crystal  space group  case  functional  remark  result
amorphous InGaZnO_x (In/Ga/Zn molar ratio 2/2/1)  -  Ga atom (bonded to 5 O; 3.50 Å from the defect) at interstitial H (charge -1; as H on metal; nearest metals In at 1.9 Å, In at 2.0 Å, Zn at 2.5 Å, Ga at 2.7 Å and Zn at 3.1 Å)  HSE06 on r2SCAN geometries  such values missed their lab check; a learned potential made the glass; usually not the lowest form at this charge; includes a lasting rearrangement of the glass; the sign means little, as η is near 1  gallium-71 quadrupolar coupling C_Q 13.9 MHz
amorphous InGaZnO4  -  Ga atom (bonded to 4 O; 3.08 Å from the defect) at interstitial H (charge +1; as a hydroxyl; nearest metals Ga at 2.4 Å, Zn at 2.4 Å, Zn at 2.5 Å, Zn at 2.8 Å and Ga at 2.9 Å)  HSE06 on r2SCAN geometries  such values missed their lab check; a learned potential made the glass  gallium-71 quadrupolar coupling C_Q 17.9 MHz
isolated slab with 16 metal-atom layers built from bulk ferroelectric Pca21 HfO2 in the (101) orientation  -  without surface passivation, polar axis along [001], surfaces designated by the film's polarization as cut  LDA on r2SCAN+rVV10 geometries  not checked against measurements; the film left that phase as it relaxed, and what it became depends on the search; the phase may yet survive in DFT; a lower form may have been missed  surface excess energy per unit area relative to the parent crystal, averaged over both sides 2.326 J m-2; relative energy with the bulk monoclinic (P21/c) phase set to zero 378.8 meV per cation; vacuum level difference between the polar faces (positive minus negative) -0.24 eV
bare Si(100) slab with p(2×2) dimer buckling  -  surface Si atom (bonded to 3 Si, and to Zr of the adsorbate; 0.2 Å below the adsorbate-free surface's top heavy atom; one of 2 alike) beside intact adsorbed ZrCl4, areal coverage of 0.85 per square nanometer  r2SCAN on r2SCAN+rVV10 geometries  partly dissociated, with a bond stretched by over 18%; at best metastable, as a reacted form is lower  ground-state partial charge on Si from Bader analysis -0.17 e; QTAIM charge of Si in the presence of the core hole, including the hole's charge -1.28 e; full span of initial-state Si 2p3/2 XPS shifts within the set of like atoms (highest − lowest) 0.05 eV
amorphous In-Ga-Zn oxide (In:Ga:Zn = 2:1:1)  -  In atom (neighbours O at 1.99, 2.06, 2.10 and 2.24 Å; nearest metal Ga at 3.15 Å; 2.25 Å from the defect) at an O vacancy (charge +1; the missing O was bonded to 1 In, 1 Ga and 1 Zn; nearest metals Ga at 1.8 Å, In at 2.3 Å, Zn at 2.6 Å, Ga at 3.4 Å and Zn at 3.5 Å)  r2SCAN  a learned potential made the glass; it may ionize in a larger cell; this form is never the stable one in HSE06  l = 0 component of the spin population in the atom's PAW augmentation sphere 0.016 electrons; p contribution to the atom's net spin in its projector augmented-wave (PAW) sphere 0.014 electrons; d spin density integrated over the atom's PAW sphere 0.007 electrons
copper (110) surface, bare before adsorption, with 16.7 × 10¹⁴ Br atoms/cm² adsorbed  -  reaction HBr(g) → Br(surface) + 1/2 H2(g), 0.72 nm² supercell  rev-vdW-DF2//r2SCAN+rVV10  r2SCAN+rVV10 missed its lab check; a rebuilt layer, which a real surface needn't reach  average reaction energy from zero to this coverage -0.81 eV
gaseous Se(vinyl)  -  name: vinylselenium  binary-encounter-Bethe (BEB) theory on Hartree-Fock orbitals with an ωB97M-V threshold  not checked against measurements  electron-impact TICS at 70 eV 8.87 Å²; electron-impact TICS at 100 eV 8.38 Å²; electron-impact TICS at 200 eV 6.37 Å²; electron-impact TICS at 500 eV 3.62 Å²; electron-impact TICS at 1000 eV 2.16 Å²
F2 adsorbate on a clean RuAl(110) substrate  -  coverage 1.00 per nm², reacted: split into 2 × F (on Al and Ru), 1 F-F bond opened  r2SCAN+rVV10  -  summed Bader charge over the original adsorbate atoms -1.70 e; adsorption-induced work function change 0.26 eV
pyridine adsorbed on bare CoSi2(111), ending in a Si-Co-Si trilayer  -  coverage 0.91 per nm², intact  r2SCAN+rVV10  -  Bader charge on the adsorbate (net, positive for electron loss) -0.08 e; adsorption-induced work function change -1.77 eV
As dangling bond (backed by two Ga and one As) with added H near the interface of Al2O3 on As-terminated GaAs(001)  -  in GaAs, 1.2 Å from the lower As-terminated GaAs(001)/Al2O3 interface (no. 2)  HISS  one site in one model; shallow levels aren't counted; a lower structure may be missing  stable charge state q for E_F anywhere in the GaAs band gap 0.00 e
CaF2  Fm-3m  Li on Ca's site  r2SCAN  -  Bader charge of the Li atom in charge state +1 0.93 e; Bader charge of the Li atom in charge state 0 0.94 e; Bader charge of the Li atom in charge state -1 0.93 e
H-precovered Si0.25Ge0.75(001)-(2×1), reaction site excepted  -  reaction SiHCl3(g) → SiHCl2* + Cl* (dissociative adsorption) at the two atoms of one dimer (bare Si and bare Si), 2.51 nm² supercell  HSE06-D3(BJ)//r2SCAN+rVV10 with a ωB97M-V cluster correction  not checked against measurements; one random arrangement of the alloy  adsorption energy prior to reaction, negative for binding -0.53 eV; reaction energy relative to the separated reactants -2.51 eV
gas-phase reaction Pb(OEt)2 → PbH(OEt) + MeCHO  -  -  transition-state theory on CCSD(T)//PBE0-D3(BJ)  not checked against measurements; the saddle lies below the separated products  log10(k∞/s⁻¹) at 200 °C 0.6; log10(k∞/s⁻¹) at 300 °C 2.8; log10(k∞/s⁻¹) at 400 °C 4.4
Zn-doped rutile TiO2 with 1 Zn replacing Ti and 1 O vacancy per 16 formula units  -  energetically most favorable arrangement found, stress-free monoclinic cell (Cm), referred to ideal rutile axes with a ≤ b  r2SCAN+rVV10  this method missed its lab check; the cell is polar, so this may be a frozen ferroelectric's response; undoped rutile TiO2 comes out much too soft  soft-mode frequency along the a axis 48 cm^-1; frequency of the soft mode polarized along b 48 cm^-1; wavenumber of the soft transverse optical phonon polarised along c 48 cm^-1; fractional soft-mode contribution to ε_ion along a 0.38; soft-mode fraction of the ionic dielectric tensor component ε_ion,bb 0.38; fractional soft-mode contribution to ε_ion along c 0.32
amorphous SiO2 surface with an OH density of 4.1 nm⁻²  -  reaction O-H* + Ru(dmbd)(CO)3 → O-Ru(CO)3(dmbd·H)* (Ru(dmbd)(CO)3 = tricarbonyl(2,3-dimethylbutadiene)ruthenium) at a full inhibitor layer of trimethoxy(propyl)silane (bound by Si(nPr)(OMe)3 + H* → SiC5H13O2* + CH4O; 2.8 per nm²), less one molecule per cell,, surface cell area 1.45 nm²  r2SCAN+rVV10  an unconfirmed saddle; one patch of a glass that a learned potential made; the slab has a lower form  transition-state H–C distance (reacting atoms) 1.43 Å; transition-state Ru–O distance (reacting atoms) 2.17 Å; transition-state O–H distance (reacting atoms) 1.24 Å; transition-state Ru–C distance (reacting atoms) 2.26 Å
β-Si3N4(0001) with 6.0 NH2 and 6.0 NH per nm²  -  band of the rock of CH3 bonded to Si (2 modes per cell) at the reacting site after the step N-H* + SiMe2(NMe2)2 → N-SiMe(NMe2)2* + CH4, 1.5 nm² cell  r2SCAN+rVV10  the product may have lower forms  relative weight of the specified vibration in the band 57 %